First-principles data

Crystal	System	Method	Remark	ΔZPE of activation from the adsorbed state [eV]
non-crystalline SiO₂ with 4.1 F atoms per square nanometre	etch step (*O)3SiF + Cl(g) → (*O)2SiClF + *O• (Cl• breaking the Si-O back bond, from the Si side), at a site where one Si atom starts bonded to F at 1.56, O at 1.61, O at 1.62, O at 1.63 Å, 1.45 nm² cell	r2SCAN+rVV10	one patch of a glass that a learned potential made; one site of one small amorphous model; the surface is metastable, as it has a lower form	-0.03